First-principles data

r²SCAN predicts that AuGeK3Si3 (space group Pmn2_1) has an energy of mixing from K3AuGe4 and K3AuSi4 in the Pmmn structure of 3.458 meV/atom.